Calculated properties

Task: estimate the PET-OMAD-S (machine-learned potential) result for orthorhombic Ta4NbW (space group No. 38).
Answer: Hill shear modulus 35.95 GPa, E_Hill 101.3 GPa, highest Γ-point phonon frequency of the simulation cell 203.9 cm^-1, mixing energy relative to Nb5W and Ta5W in the Cmmm structure -1.010 meV/atom, Poisson's ratio (Voigt–Reuss–Hill average) 0.408 and polycrystalline longitudinal sound velocity 3.804 km/s

Task: estimate the SevenNet-0 (machine-learned potential) result for hexagonal Mg3PdGa2Al3 (space group No. 189).
Answer: Hill shear modulus 13.73 GPa, E_Hill 38.58 GPa, elastic tensor component C11 87.89 GPa, elastic tensor component C12 58.04 GPa, elastic tensor component C13 58.85 GPa and elastic tensor component C33 83.58 GPa

Q: What does PET-OMat-S (machine-learned potential) give for monoclinic Sr2Ca2Zn2BiAs3 (space group No. 8)?
A: The Hill shear modulus is 26.33 GPa, the E_Hill is 64.80 GPa, the highest Γ-point phonon frequency of the simulation cell is 239.2 cm^-1, the mixing energy relative to SrCaZnAs2 and SrCaZnBi2 in the Cmc21 structure is 13.61 meV/atom, the Poisson's ratio (Voigt–Reuss–Hill average) is 0.230 and the polycrystalline longitudinal sound velocity is 3.873 km/s.

Q: What does GGA-PBEsol give for KRbMgZn2Se4 (space group Cm)?
A: The Hill shear modulus is 17.10 GPa, the E_Hill is 43.23 GPa, the highest Γ-point phonon frequency of the simulation cell is 274.3 cm^-1, the mixing energy relative to Rb2MgZn2Se4 and K2MgZn2Se4 in the C2/m structure is 1.501 meV/atom, the Poisson's ratio (Voigt–Reuss–Hill average) is 0.264 and the polycrystalline longitudinal sound velocity is 3.492 km/s.

Task: estimate the PET-MAD-S 1.6 (machine-learned potential) result for tetragonal VAu3Cu2 (space group No. 123) (remark: not the ground state).
Answer: Hill shear modulus 47.18 GPa, E_Hill 128.1 GPa, elastic tensor component C11 194.8 GPa, elastic tensor component C12 124.1 GPa, elastic tensor component C13 131.0 GPa and elastic tensor component C33 185.3 GPa

Q: What does SevenNet-0 (machine-learned potential) give for triclinic Pd7PtIn4 (space group No. 2)?
A: The Hill shear modulus is 25.22 GPa, the E_Hill is 71.27 GPa, the highest Γ-point phonon frequency of the simulation cell is 173.2 cm^-1, the mixing energy relative to Pd2In and Pt2In in the C2/m structure is -2.355 meV/atom, the Poisson's ratio (Voigt–Reuss–Hill average) is 0.413 and the polycrystalline longitudinal sound velocity is 3.878 km/s.

Q: What does Stillinger-Weber (force field) give for rhombohedral Zn7Se2Te5 (space group No. 160)?
A: The Hill shear modulus is 26.86 GPa, the E_Hill is 71.01 GPa, the elastic tensor component C11 is 108.0 GPa, the elastic tensor component C12 is 51.44 GPa, the elastic tensor component C13 is 44.03 GPa and the elastic tensor component C33 is 104.0 GPa.

Q: What does PET-OMat-S (machine-learned potential) give for tetragonal InGa2Al2As5 (space group No. 119)?
A: The Hill shear modulus is 34.56 GPa, the E_Hill is 86.79 GPa, the elastic tensor component C11 is 111.3 GPa, the elastic tensor component C12 is 22.87 GPa, the elastic tensor component C13 is 43.39 GPa and the elastic tensor component C33 is 90.76 GPa.

Task: estimate the MACE-MPA-0 (machine-learned potential) result for LuAuOSe (space group Cmme).
Answer: Hill shear modulus 26.44 GPa, E_Hill 68.52 GPa, Poisson's ratio (Voigt–Reuss–Hill average) 0.296, polycrystalline longitudinal sound velocity 2.943 km/s, speed of sound (shear waves, polycrystal) 1.585 km/s and Debye temperature from elastic constants 199.5 K

Task: estimate the GGA-PBEsol result for Ga2Al3P5 (space group C2).
Answer: Hill shear modulus 48.38 GPa, E_Hill 122.3 GPa, Poisson's ratio (Voigt–Reuss–Hill average) 0.264, empirical-model Hv 7.306 GPa and polycrystalline longitudinal sound velocity 7.010 km/s

Q: What does GGA-PBEsol give for rhombohedral Cs3PS3 (space group No. 160)?
A: The Hill shear modulus is 7.58 GPa, the E_Hill is 19.44 GPa, the elastic tensor component C11 is 20.24 GPa, the elastic tensor component C12 is 5.59 GPa and the elastic tensor component C13 is 12.79 GPa.

Q: What does SevenNet-0 (machine-learned potential) give for Ti2AgAl8 (space group P4/mmm)?
A: The Hill shear modulus is 18.54 GPa, the E_Hill is 51.79 GPa, the elastic tensor component C11 is 125.8 GPa, the elastic tensor component C12 is 78.24 GPa, the elastic tensor component C13 is 76.70 GPa and the elastic tensor component C33 is 79.28 GPa.

Q: What does PET-OMAD-S (machine-learned potential) give for monoclinic ZrTaMoSi6 (space group No. 3)?
A: The Hill shear modulus is 113.0 GPa, the E_Hill is 275.7 GPa, the Poisson's ratio (Voigt–Reuss–Hill average) is 0.220, the polycrystalline longitudinal sound velocity is 6.792 km/s, the speed of sound (shear waves, polycrystal) is 4.070 km/s and the Debye temperature from elastic constants is 549.6 K.

Task: estimate the MACE-MPA-0 (machine-learned potential) result for tetragonal BSi2As (space group No. 122).
Answer: Hill shear modulus 43.45 GPa, E_Hill 110.1 GPa, elastic tensor component C11 114.0 GPa, elastic tensor component C12 55.31 GPa, elastic tensor component C13 60.96 GPa and elastic tensor component C33 127.9 GPa

Q: What does PET-OMAD-S (machine-learned potential) give for tetragonal Al4P2AsSb (space group No. 111)?
A: The Hill shear modulus is 35.86 GPa, the E_Hill is 91.78 GPa, the elastic tensor component C11 is 102.6 GPa, the elastic tensor component C12 is 54.26 GPa, the elastic tensor component C13 is 52.77 GPa and the elastic tensor component C33 is 100.5 GPa.

Task: estimate the SevenNet-0 (machine-learned potential) result for LiCa4Al3N6 (space group Im-3m).
Answer: Hill shear modulus 15.62 GPa, E_Hill 41.49 GPa, elastic tensor component C11 74.44 GPa, elastic tensor component C12 23.05 GPa, elastic tensor component C44 11.07 GPa and Poisson's ratio (Voigt–Reuss–Hill average) 0.328

Task: estimate the PET-OMat-S (machine-learned potential) result for tetragonal CoRu3Pd4Si4 (space group No. 121).
Answer: Hill shear modulus 36.70 GPa, E_Hill 102.9 GPa, highest Γ-point phonon frequency of the simulation cell 415.2 cm^-1, Poisson's ratio (Voigt–Reuss–Hill average) 0.402, polycrystalline longitudinal sound velocity 5.076 km/s and speed of sound (shear waves, polycrystal) 2.053 km/s

Task: estimate the PET-MAD-S 1.6+D3(BJ) (machine-learned potential) result for CaGeF6 (space group Fm-3m).
Answer: Hill shear modulus 25.82 GPa, E_Hill 68.47 GPa, elastic tensor component C11 175.5 GPa, elastic tensor component C12 10.53 GPa, elastic tensor component C44 8.64 GPa and Poisson's ratio (Voigt–Reuss–Hill average) 0.326

Q: What does GGA-PBEsol give for tetragonal RbKLi2Te2 (space group No. 99)?
A: The Hill shear modulus is 11.70 GPa, the E_Hill is 29.46 GPa, the elastic tensor component C11 is 40.45 GPa, the elastic tensor component C12 is 8.64 GPa and the elastic tensor component C13 is 13.91 GPa.

Task: estimate the MACE-MPA-0 (machine-learned potential) result for Cs2Hg3Pb2S8 (space group P-1).
Answer: Hill shear modulus 6.16 GPa, E_Hill 16.14 GPa, Poisson's ratio (Voigt–Reuss–Hill average) 0.310, polycrystalline longitudinal sound velocity 2.062 km/s, speed of sound (shear waves, polycrystal) 1.082 km/s and Debye temperature from elastic constants 113.0 K

Task: estimate the GGA-PBEsol result for Cd2Ge2As3P (space group C2).
Answer: Hill shear modulus 30.58 GPa, E_Hill 79.01 GPa, highest Γ-point phonon frequency of the simulation cell 349.9 cm^-1, mixing energy relative to CdGeP2 and CdGeAs2 in the I-42d structure 2.429 meV/atom, Poisson's ratio (Voigt–Reuss–Hill average) 0.292 and polycrystalline longitudinal sound velocity 4.404 km/s

Task: estimate the SevenNet-0 (machine-learned potential) result for rhombohedral CdHg2Zn2Se5 (space group No. 160).
Answer: Hill shear modulus 14.05 GPa, E_Hill 38.28 GPa, elastic tensor component C11 68.50 GPa, elastic tensor component C12 36.12 GPa, elastic tensor component C13 32.94 GPa and elastic tensor component C33 76.89 GPa

Q: What does SevenNet-l3i5 (machine-learned potential) give for tetragonal ScIrRhSi2 (space group No. 119)?
A: The Hill shear modulus is 47.61 GPa, the E_Hill is 130.6 GPa, the elastic tensor component C11 is 226.0 GPa, the elastic tensor component C12 is 154.9 GPa, the elastic tensor component C13 is 121.6 GPa and the elastic tensor component C33 is 270.9 GPa.

Q: What does PET-OMat-S (machine-learned potential) give for cubic ScCo4Zn (space group No. 216)?
A: The Hill shear modulus is 48.44 GPa, the E_Hill is 129.3 GPa, the elastic tensor component C11 is 178.4 GPa, the elastic tensor component C12 is 106.4 GPa, the elastic tensor component C44 is 59.08 GPa and the Poisson's ratio (Voigt–Reuss–Hill average) is 0.335.